Simulation summary

C10H6Tl2F4N4 (C2/m), at 4 GPa / PET-OMat-S+D3(BJ) (machine-learned potential) / lowest optical phonon frequency at Γ (imaginary shown as negative): 32.04 cm⁻¹
C9H7As3 (P-1), at 2 GPa / r2SCAN+D3(BJ) / lowest optical phonon frequency at Γ (imaginary shown as negative): 33.85 cm⁻¹
monoclinic Cu5S (C2/m, No. 12) / HSE06 (remark: doubtful: it relaxed to a cell whose proportions differ from the given one's by over 8%) / lowest optical phonon frequency at Γ (imaginary shown as negative): -116.0 cm⁻¹
monoclinic In3Ga3Sb5As (Pm, No. 6) / PET-MAD-S 1.6 (machine-learned potential) / lowest optical phonon frequency at Γ (imaginary shown as negative): 19.43 cm⁻¹
Ni2Co3In3 (P-62m) / PET-OMat-S (machine-learned potential) / lowest optical phonon frequency at Γ (imaginary shown as negative): 62.45 cm⁻¹
Mg3WNi12 (P4/mmm) / EAM (force field) (remark: doubtful: it relaxed to a cell whose proportions differ from the given one's by over 8%) / lowest optical phonon frequency at Γ (imaginary shown as negative): 38.04 cm⁻¹
monoclinic Li2Ga2O3Te (C2, No. 5) / SevenNet-0 (machine-learned potential) / lowest optical phonon frequency at Γ (imaginary shown as negative): 38.14 cm⁻¹
monoclinic Bi3SbS3 (P21/m, No. 11) / PET-OMAD-S (machine-learned potential) / lowest optical phonon frequency at Γ (imaginary shown as negative): 19.84 cm⁻¹
tetragonal Ag3LaZr2 (P4/mmm, No. 123) / SevenNet-l3i5 (machine-learned potential) / lowest optical phonon frequency at Γ (imaginary shown as negative): 56.65 cm⁻¹
orthorhombic Ga2Al3PAs4 (Imm2, No. 44) / PET-OMat-S (machine-learned potential) / lowest optical phonon frequency at Γ (imaginary shown as negative): 61.64 cm⁻¹
ZrW2AlC2 (P63/mmc) / PET-OMat-S (machine-learned potential) / lowest optical phonon frequency at Γ (imaginary shown as negative): 49.20 cm⁻¹
orthorhombic InAlNAs (Pmm2, No. 25) / PBEsol / lowest optical phonon frequency at Γ (imaginary shown as negative): 109.8 cm⁻¹
Gd3Si7 (Cmmm) / PBEsol / lowest optical phonon frequency at Γ (imaginary shown as negative): -36.16 cm⁻¹
L12 TiPd3, -1.2% biaxial strain in the (111) plane / r2SCAN / lowest optical phonon frequency at Γ (imaginary shown as negative): 137.3 cm⁻¹
trigonal Sn9Si2C (P3m1, No. 156) / MACE-MPA-0 (machine-learned potential) / lowest optical phonon frequency at Γ (imaginary shown as negative): 22.05 cm⁻¹
monoclinic C2H6Hg2O6S2 (C2/c, No. 15) / r2SCAN+D3(BJ) / lowest optical phonon frequency at Γ (imaginary shown as negative): 31.09 cm⁻¹
Ba5BiPO2 (Cm) / SevenNet-0+D3(BJ) (machine-learned potential) / lowest optical phonon frequency at Γ (imaginary shown as negative): 43.81 cm⁻¹
In2Ga3Al3P8 (P3m1) / PET-OMat-S (machine-learned potential) / lowest optical phonon frequency at Γ (imaginary shown as negative): 32.82 cm⁻¹
monoclinic Rh4NiPtAl6 (C2/m, No. 12) / MACE-MPA-0 (machine-learned potential) / lowest optical phonon frequency at Γ (imaginary shown as negative): 82.78 cm⁻¹
tetragonal SrAg2F8 (I422, No. 97) / PET-MAD-S 1.6 (machine-learned potential) / lowest optical phonon frequency at Γ (imaginary shown as negative): 40.18 cm⁻¹
tetragonal CO2 (P42/mnm, No. 136), at 4 GPa / rVV10 / lowest optical phonon frequency at Γ (imaginary shown as negative): 144.3 cm⁻¹
tetragonal CrPt4Ag3 (I4/mmm, No. 139) / MACE-MPA-0 (machine-learned potential) / lowest optical phonon frequency at Γ (imaginary shown as negative): 63.90 cm⁻¹
cubic TiV4Mo (F-43m, No. 216) / PBEsol / lowest optical phonon frequency at Γ (imaginary shown as negative): 169.2 cm⁻¹
TiSnS4 (I-4) / PBEsol / lowest optical phonon frequency at Γ (imaginary shown as negative): 72.92 cm⁻¹